When a neutral Nb vacancy (next to 8 Nb) in TaNb8 (I4/mmm) (27-atom cell, Ta-rich) is calculated with DFT-PBEsol, the E_form is 3.00 eV.
When a neutral Ar interstitial in Rb2ZrBr6 (I4/m) (36-atom cell, from the pure elements) is calculated with DFT-PBEsol, the E_form is 0.90 eV.
We ran SOGGA on a neutral Ga-on-Ti antisite defect in Ga1 Ti1 Zn1 (P-6m2) (36-atom supercell, referenced to the pure elements) (remark: doubtful: it includes the strain energy of another functional's geometry) and found that its E_form is 1.40 eV.
When a neutral vacancy on the N sublattice in B2 La2 N2 Ni1 Rh1 (P-4m2) (32-atom supercell, referenced to the pure elements) is calculated with r2SCAN+rVV10, the E_form is 3.53 eV.
We ran PET-OMat-S (machine-learned potential) on a neutral Ti-on-Cu antisite defect (9-fold site) in Cu4 Mg1 Ti1 (P4/mmm) (24-atom supercell, referenced to the pure elements) and found that its E_form is 1.08 eV.
When a neutral N-on-C antisite defect in C1 Hf2 N5 Nb4 (P3m1) (48-atom supercell, referenced to the pure elements) is calculated with MACE-MPA-0 (machine-learned potential), the E_form is -1.82 eV.
When a neutral H interstitial in Ti2RuZn (P4/mmm) (32-atom cell, from the pure elements) is calculated with DFT-r2SCAN, the E_form is 0.19 eV.
When a neutral S interstitial in NbWMoS6 (P3m1) (36-atom cell, from the pure elements) is calculated with rVV10 (remark: doubtful: the cell, or its vacuum, may be too small for this result), the E_form is 2.30 eV.
When a neutral vacancy on the Sn sublattice in Cd1 Ge1 O5 Sn1 (C2/c) (32-atom supercell, referenced to the pure elements) is calculated with PBEsol+D3(BJ) (remark: doubtful: it includes the strain energy of another functional's geometry), the E_form is 11.56 eV.
We ran PET-OMat-S (machine-learned potential) on a neutral Zn-on-Hg antisite defect (site 1 of 2) in ordered Hg0.25Zn0.75S (R3m) (48-atom supercell, referenced to the pure elements) and found that its E_form is -1.62 eV.
When a neutral vacancy on the Pt sublattice in Al6 Pt1 Sr1 (P4/mmm) (32-atom supercell, referenced to the pure elements) is calculated with rVV10 (remark: doubtful: it includes the strain energy of another functional's geometry), the E_form is 3.75 eV.
When the neutral Si self-interstitial in Na1 S7 Si1 Y3 (P6_3) (24-atom supercell, referenced to the pure elements) is calculated with DFT-r2SCAN, the E_form is 3.81 eV.
When a neutral vacancy on the Pd sublattice (site 3 of 4) in Hf1 Pd9 Sc2 (P4/mmm) (24-atom supercell, referenced to the pure elements) is calculated with DFT-r2SCAN, the E_form is 1.97 eV.
When the neutral Ti self-interstitial in Ag1 S6 Ti3 (P-31c) (40-atom supercell, referenced to the pure elements) is calculated with DFT-HSE06 (remark: doubtful: it includes the strain energy of another functional's geometry), the E_form is -0.88 eV.
When a neutral P-on-Ga antisite defect (site 3 of 3) in As4 Ga3 In3 P2 (P3m1) (48-atom supercell, referenced to the pure elements) is calculated with DFT-r2SCAN (remark: doubtful), the E_form is 2.34 eV.
When a neutral Ni-on-Zn antisite defect (next to 10 Zn) in Ni1 Y1 Zn11 (P-1) (26-atom supercell, referenced to the pure elements) is calculated with DFT-PBEsol, the E_form is -0.47 eV.